Simulation summary

According to HSE06 on r2SCAN geometries, an O atom (bonded to 2 In and 2 Zn; 3.29 Å from the defect) at an O vacancy (charge 0; the missing O was bonded to 1 In and 3 Zn; nearest metals Zn at 1.9 Å, In at 2.2 Å, Zn at 2.3 Å, Zn at 2.3 Å and In at 3.3 Å) in a-In-Zn-O (cation ratio In:Zn = 2:1) (remark: such values missed their lab check; a learned potential made the glass; includes a lasting rearrangement of the glass) has a ¹⁷O quadrupole coupling C_Q (eQV_zz/h) of 1.76 MHz.
At the HSE06 on r2SCAN geometries level, an O atom (bonded to 3 Ga at 1.84 to 1.95 Å) in amorphous In-Ga-Zn-O (In:Ga:Zn = 1:4:1) (pristine structure from quench run 3) (remark: such values missed their lab check; a learned potential made the glass) shows a ¹⁷O quadrupole coupling C_Q (eQV_zz/h) of 4.76 MHz.
According to LAK on r2SCAN geometries, an O atom (bonded to 3 Ga and 1 Zn; to 2 Ga and 1 Zn without the defect; 3.88 Å from the defect) at interstitial H (charge -1; as a hydroxyl; nearest metals Ga at 2.5 Å, Ga at 2.7 Å, Ga at 3.1 Å, Ga at 3.3 Å and Ga at 3.3 Å) in a-Ga-Zn-O (cation ratio Ga:Zn = 2:1) (remark: such values missed their lab check; a learned potential made the glass; metals trap two of the electrons; includes a lasting rearrangement of the glass; the sign means little, as η is near 1) has a ¹⁷O quadrupole coupling C_Q (eQV_zz/h) of 2.94 MHz.
According to HSE06 on r2SCAN geometries, an O atom (bonded to 4 Zn; 2.57 Å from the defect) at an O vacancy holding one H (charge -1; as H on metal; the missing O was bonded to 2 In and 2 Zn; nearest metals Zn at 2.0 Å, In at 2.0 Å, Zn at 2.2 Å, In at 2.4 Å and Zn at 3.1 Å) in amorphous In-Ga-Zn-O (In:Ga:Zn = 5:1:6) (remark: such values missed their lab check; a learned potential made the glass; it may ionize in a larger cell; metals trap two of the electrons, and in HSE06 such forms are almost never as stable as charge +1) has a ¹⁷O quadrupole coupling C_Q (eQV_zz/h) of -2.32 MHz.
At the HSE06 on r2SCAN geometries level, an O atom (bonded to 2 In and 2 Zn; 3.28 Å from the defect) at an O vacancy (charge 0; the missing O was bonded to 2 In and 2 Zn; nearest metals In at 1.5 Å, Zn at 1.8 Å, Zn at 2.2 Å, Ga at 3.0 Å and In at 3.1 Å) in amorphous In-Ga-Zn oxide (In:Ga:Zn = 1:1:4) (remark: such values missed their lab check; a learned potential made the glass) shows a ¹⁷O quadrupole coupling C_Q (eQV_zz/h) of 3.07 MHz.
According to HSE06 on r2SCAN geometries, an O atom (bonded to 2 Ga and 1 Zn; 3.56 Å from the defect) at an O vacancy (charge +2; the missing O was bonded to 2 Ga and 1 Zn; nearest metals Ga at 1.9 Å, Zn at 2.3 Å, Ga at 2.6 Å, Zn at 3.2 Å and Zn at 3.2 Å) in amorphous In-Ga-Zn-O (In:Ga:Zn = 1:2:1) (remark: such values missed their lab check; a learned potential made the glass) has a ¹⁷O quadrupole coupling C_Q (eQV_zz/h) of 5.44 MHz.
At the r2SCAN level, an O atom (bonded to 1 In and 2 Zn at 1.85 to 2.06 Å) in amorphous In-Ga-Zn oxide (In:Ga:Zn = 2:1:3) (defect-free, quenched sample 6) (remark: such values missed their lab check; a learned potential made the glass) shows a ¹⁷O quadrupole coupling C_Q (eQV_zz/h) of 5.10 MHz and an EFG asymmetry parameter η of 0.52.
According to r2SCAN, an O atom (bonded to 1 In, 1 Ga and 2 Zn; 3.02 Å from the defect) at an O vacancy (charge 0; the missing O was bonded to 2 In and 1 Ga; nearest metals In at 1.5 Å, In at 2.0 Å, Ga at 2.1 Å, Ga at 3.2 Å and Zn at 3.4 Å) in amorphous In-Ga-Zn-O (In:Ga:Zn = 2:1:2) (remark: such values missed their lab check; a learned potential made the glass) has a ¹⁷O quadrupole coupling C_Q (eQV_zz/h) of 1.65 MHz and an EFG asymmetry parameter η of 0.62.
According to r2SCAN, an O atom (bonded to 1 In and 2 Ga; 2.99 Å from the defect) at an O vacancy holding two H (charge 0; as two H on metals; the missing O was bonded to 1 In and 2 Ga; nearest metals Ga at 2.1 Å, In at 2.1 Å, Ga at 2.4 Å, Ga at 3.2 Å and In at 3.7 Å) in amorphous In-Ga-Zn-O (In:Ga:Zn = 3:2:1) (remark: such values missed their lab check; a learned potential made the glass) has a ¹⁷O quadrupole coupling C_Q (eQV_zz/h) of 5.22 MHz and an EFG asymmetry parameter η of 0.58.
According to LAK on r2SCAN geometries, an O atom (bonded to 2 In and 2 Zn; 2.71 Å from the defect) at an O vacancy with one H 3.5 Å away (charge -1; as H on metal; the missing O was bonded to 1 In and 3 Zn; the metals nearest to the vacant site are Zn at 1.5 Å, Zn at 2.0 Å, Zn at 2.1 Å, In at 2.1 Å and In at 3.5 Å) in a-In-Zn-O (cation ratio In:Zn = 1:3) (remark: such values missed their lab check; a learned potential made the glass; it may ionize in a larger cell; metals trap two of the electrons, and in HSE06 such forms are almost never as stable as charge +1) has a ¹⁷O quadrupole coupling C_Q (eQV_zz/h) of -1.47 MHz.
According to LAK on r2SCAN geometries, an O atom (bonded to 2 In and 1 Zn; to 3 In and 1 Zn without the defect; 3.00 Å from the defect) at an O vacancy with one H 2.8 Å away (charge -1; as H on metal; the missing O was bonded to 3 In; the metals nearest to the vacant site are In at 1.9 Å, In at 2.0 Å, In at 2.5 Å, In at 3.1 Å and In at 3.2 Å) in amorphous In-Ga-Zn oxide (In:Ga:Zn = 4:2:3) (remark: such values missed their lab check; a learned potential made the glass; metals trap two of the electrons, and in HSE06 such forms are almost never as stable as charge +1; the sign means little, as η is near 1) has a ¹⁷O quadrupole coupling C_Q (eQV_zz/h) of 2.91 MHz.
According to r2SCAN, an O atom (bonded to 4 In at 2.12 to 2.54 Å) in a-In-Zn-O (cation ratio In:Zn = 5:1) (pristine structure from quench run 5) (remark: such values missed their lab check; a learned potential made the glass) has a ¹⁷O quadrupole coupling C_Q (eQV_zz/h) of 2.96 MHz and an EFG asymmetry parameter η of 0.61.
According to LAK on r2SCAN geometries, an O atom (bonded to 3 In and 1 Ga; 3.00 Å from the defect) at an O vacancy holding two H (charge 0; as two H on metals; the missing O was bonded to 2 In and 2 Zn; nearest metals In at 2.1 Å, Zn at 2.3 Å, In at 2.4 Å, Zn at 2.6 Å and Zn at 3.7 Å) in amorphous In-Ga-Zn-O (In:Ga:Zn = 5:1:3) (remark: such values missed their lab check; a learned potential made the glass; the sign means little, as η is near 1) has a ¹⁷O quadrupole coupling C_Q (eQV_zz/h) of -2.07 MHz.
At the HSE06 on r2SCAN geometries level, an O atom (bonded to 3 In and 1 Zn; to 2 In and 2 Zn without the defect; 2.68 Å from the defect) at an O vacancy with one H 2.2 Å away (charge -1; as H on metal; the missing O was bonded to 2 In and 1 Zn; the metals nearest to the vacant site are In at 1.6 Å, In at 1.8 Å, Zn at 2.3 Å, In at 3.2 Å and In at 3.3 Å) in a-In-Zn-O (cation ratio In:Zn = 1:1) (remark: such values missed their lab check; a learned potential made the glass; the structure isn't a minimum in HSE06; it may ionize in a larger cell; metals trap two of the electrons, and in HSE06 such forms are almost never as stable as charge +1) shows a ¹⁷O quadrupole coupling C_Q (eQV_zz/h) of 2.56 MHz.
According to HSE06 on r2SCAN geometries, an O atom (bonded to 1 In and 2 Zn; 2.73 Å from the defect) at an O vacancy holding two H (charge 0; as two H on metals; the missing O was bonded to 2 In and 2 Zn; nearest metals Zn at 1.9 Å, In at 2.4 Å, Zn at 2.6 Å, In at 2.8 Å and Zn at 3.0 Å) in a-In-Zn-O (cation ratio In:Zn = 1:2) (remark: such values missed their lab check; a learned potential made the glass) has a ¹⁷O quadrupole coupling C_Q (eQV_zz/h) of 3.79 MHz.
At the LAK on r2SCAN geometries level, an O atom (bonded to 1 In and 2 Ga; to 2 In and 2 Ga without the defect; 3.51 Å from the defect) at interstitial H (charge -1; as a hydroxyl; nearest metals Ga at 2.5 Å, In at 2.5 Å, In at 2.9 Å, In at 2.9 Å and Ga at 2.9 Å) in a-In-Ga-O (cation ratio In:Ga = 2:1) (remark: such values missed their lab check; a learned potential made the glass; metals trap two of the electrons, and in HSE06 such forms are almost never as stable as charge +1; includes a lasting rearrangement of the glass) shows a ¹⁷O quadrupole coupling C_Q (eQV_zz/h) of 4.69 MHz.
At the HSE06 on r2SCAN geometries level, an O atom (bonded to 3 Ga; 3.28 Å from the defect) at interstitial H (charge -1; as a hydroxyl; nearest metals Zn at 2.3 Å, Ga at 2.3 Å, Ga at 2.4 Å, Ga at 2.7 Å and Ga at 3.0 Å) in a-Ga-Zn-O (cation ratio Ga:Zn = 5:1) (remark: such values missed their lab check; a learned potential made the glass; metals trap two of the electrons; includes a lasting rearrangement of the glass) shows a ¹⁷O quadrupole coupling C_Q (eQV_zz/h) of 5.77 MHz.
At the r2SCAN level, an O atom (bonded to 2 In and 1 Ga; 3.61 Å from the defect) at interstitial H (charge -1; as a hydroxyl; nearest metals Ga at 2.3 Å, In at 2.7 Å, In at 2.8 Å, In at 2.9 Å and In at 3.1 Å) in a-In-Ga-O (cation ratio In:Ga = 3:1) (remark: such values missed their lab check; a learned potential made the glass; metals trap two of the electrons, and in HSE06 such forms are almost never as stable as charge +1; includes a lasting rearrangement of the glass) shows a ¹⁷O quadrupole coupling C_Q (eQV_zz/h) of 4.84 MHz and an EFG asymmetry parameter η of 0.30.
According to LAK on r2SCAN geometries, an O atom (bonded to 2 Ga; 3.69 Å from the defect) at an O vacancy (charge 0; the missing O was bonded to 3 Ga; nearest metals Ga at 2.1 Å, Ga at 2.1 Å, Ga at 2.3 Å, Ga at 3.0 Å and Ga at 3.2 Å) in amorphous Ga2O3 (remark: such values missed their lab check; a learned potential made the glass) has a ¹⁷O quadrupole coupling C_Q (eQV_zz/h) of 5.19 MHz.
At the r2SCAN level, an O atom (bonded to 3 Ga at 1.85 to 1.94 Å) in a-In-Ga-O (cation ratio In:Ga = 1:2) (pristine structure from quench run 3) (remark: such values missed their lab check; a learned potential made the glass) shows a ¹⁷O quadrupole coupling C_Q (eQV_zz/h) of 6.59 MHz and an EFG asymmetry parameter η of 0.36.
According to LAK on r2SCAN geometries, an O atom (bonded to 1 In, 1 Ga and 1 Zn; 2.74 Å from the defect) (the higher in coupling of 2 such) at an O vacancy (charge +2; the missing O was bonded to 2 Ga and 1 Zn; nearest metals Ga at 2.0 Å, Zn at 2.2 Å, Ga at 2.2 Å, Ga at 2.9 Å and Ga at 2.9 Å) in amorphous In-Ga-Zn-O (In:Ga:Zn = 1:3:2) (remark: such values missed their lab check; a learned potential made the glass) has a ¹⁷O quadrupole coupling C_Q (eQV_zz/h) of 5.98 MHz.
According to r2SCAN, an O atom (bonded to 1 In and 2 Zn; 2.98 Å from the defect) at interstitial H (charge -1; as H on metal; nearest metals Zn at 1.7 Å, Zn at 1.7 Å, Zn at 3.1 Å, Zn at 3.1 Å and Zn at 3.3 Å) in amorphous In-Ga-Zn-O (In:Ga:Zn = 1:3:6) (remark: such values missed their lab check; a learned potential made the glass; usually not the lowest form at this charge) has a ¹⁷O quadrupole coupling C_Q (eQV_zz/h) of 4.31 MHz and an EFG asymmetry parameter η of 0.45.
According to HSE06 on r2SCAN geometries, an O atom (bonded to 3 In; to 4 In without the defect; 2.81 Å from the defect) at interstitial H (charge -1; as a hydroxyl; nearest metals Ga at 2.4 Å, In at 2.7 Å, In at 2.7 Å, In at 2.9 Å and In at 3.1 Å) in amorphous In-Ga-Zn-O (In:Ga:Zn = 4:1:1) (remark: such values missed their lab check; a learned potential made the glass; metals trap two of the electrons, and in HSE06 such forms are almost never as stable as charge +1; includes a lasting rearrangement of the glass) has a ¹⁷O quadrupole coupling C_Q (eQV_zz/h) of -2.80 MHz.
At the r2SCAN level, an O atom (bonded to 1 In and 2 Ga; 2.67 Å from the defect) at an O vacancy (charge 0; the missing O was bonded to 2 In and 1 Ga; nearest metals Ga at 1.5 Å, In at 1.7 Å, In at 2.5 Å, Ga at 2.8 Å and Zn at 3.1 Å) in amorphous In-Ga-Zn oxide (In:Ga:Zn = 2:3:1) (remark: such values missed their lab check; a learned potential made the glass) shows a ¹⁷O quadrupole coupling C_Q (eQV_zz/h) of 5.59 MHz and an EFG asymmetry parameter η of 0.46.